Simulation summary

LiCr8O13 (lithium chromium oxide) [R-3]; PBE+U; average volume per atom 11 Å³/atom
ordered Mg0.4Cd0.2Hg0.4Te [I-4m2]; MACE-MPA-0 (machine-learned potential); E_f -0.5 eV per atom
Al2ScTaO7 [Cmmm]; GGA-PBE; E_f -2.7 eV per atom
HfSSe [P3m1], ε_biax = +1% in the (0001) plane; vdW-DF (remark: without LO-TO splitting); highest Γ-point phonon frequency 284 cm-1
TiV3O8 (titanium vanadium oxide) [Pmm2]; GGA-PBE (remark: doubtful: the cells may differ in a second way, such as a distortion that only some of them made, so their differences needn't come from the stated change); DOS within ~0.4 eV of EF 0.420 states/eV per atom; degree of spin polarisation around EF 85.92 %; energy relative to the Immm ordering -7.233 meV atom⁻¹
ordered W0.25Mo0.75Se0.75S0.75Te0.5 [Pm], ε_biax = +3% in the (001) plane; MACE-MPA-0+D3(BJ) (machine-learned potential); strain energy Es 21.55 meV atom⁻¹; mean in-plane stress σ∥ (positive = tensile) 5.345 GPa
cubic Laves phase MgCu2, (111) plane strained biaxially by -2.25%, remaining dimensions unchanged; GGA-PBEsol (remark: doubtful); strain energy Es 12.27 meV atom⁻¹
AgInAsCl [P3m1], ε_biax = -1% in the (0001) plane; BLYP; average volume per atom 31 Å³/atom
ordered GeZr0.5Ti0.5O3 [Fm-3m]; rSCAN; theoretical Eg^dir 2.022 eV
Ba3TaSn2O9 (barium tantalum tin oxide) [P4/mmm]; GGA-PBE; E_f -2.4 eV per atom
Cd3Ga2SnO8 (cadmium gallium tin oxide) [Cm], ε_biax = +1.2% in the (001) plane; PBE+D3(BJ) (remark: doubtful); hole effective mass mh* harmonically averaged over directions 2.004 m_e
MgCd2Te3 (magnesium cadmium telluride) [P3m1]; GGA-PBEsol (remark: doubtful); mean electronic dielectric constant ε∞ 7.753
GaPSe4 [I-4], ε_biax = -3.6% in the (001) plane; WC; theoretical E_gap 1.3 eV
wurtzite cadmium sulfide, pressurized to 1 GPa; GGA-PBEsol (remark: doubtful); mean electronic dielectric constant ε∞ 6.269; orientationally averaged refractive index in the long-wavelength limit 2.504 [measured: CdS (P63mc) at ambient pressure: refractive index = 2.44 (single crystal, at 633 nm, light polarisation listed as parallel, [100] acoustic wave); CdS (wurtzite, P63mc) at ambient pressure: electronic permittivity = 5.4]
Bi3TiAl2O9 (bismuth titanium aluminum oxide) [P4/mmm]; SevenNet-l3i5 (machine-learned potential); E_f -2.0 eV per atom
nickel trialuminide [I4/mmm]; MACE-MPA-0 (machine-learned potential); average volume per atom 14 Å³/atom
CaMn3V4O12 (calcium manganese vanadium oxide) [Cm]; PBE+U; lattice parameter a 10.57 Å; unit-cell edge length b 7.614 Å; unit-cell edge length c 7.425 Å; conventional unit cell angle β 134.3 deg
intermetallic RhAgCd4 [I4/mmm]; MACE-MPA-0 (machine-learned potential); average volume per atom 23 Å³/atom
SnSi2O6 [C2], +2% uniaxial strain along [001], other dimensions held; GGA-PBEsol; me* 0.58 m_e
Pb [Fm-3m]; GGA-PBE; DOS within ~0.2 eV of EF 0.517 states/eV per atom; average vF 13.67 10⁵ m/s; arithmetic mean of the Voigt and Reuss shear moduli 11.61 GPa; Hill Young's modulus EH 31.77 GPa; C11 48.91 GPa; C12 35.97 GPa [measured: shear modulus = 5.59 GPa (fcc), Young's modulus = 16 GPa (thin rod), C11 = 49.66 GPa (fcc, single crystal, 296 K, adiabatic), C12 = 42.31 GPa (fcc, single crystal, 296 K, adiabatic)]
NaI [Cmmm]; PBE+D3(BJ); density 3.760 g/cm³; average distance from each atom to its closest neighbor 3.154 Å; lattice parameter a 4.797 Å; unit-cell edge length c 4.097 Å; minimum nearest-neighbour distance for Na 3.154 Å [measured: NaI (Fm-3m): density = 3.65 g/cm³ (291 K)]
IrIn6Si2O8 [Fm-3m], ε_biax = -2.4% in the (001) plane; GGA-PBE; theoretical E_gap 0.0 eV
YGaAl2N4 (yttrium gallium aluminum nitride) [C2/m], uniaxial [100] strain of +0.5%; DFT-LDA; average volume per atom 10 Å³/atom
TiWCr2C2 [P4mm], +0.75% uniaxial strain along [110]; GGA-PBEsol; theoretical E_gap 0.0 eV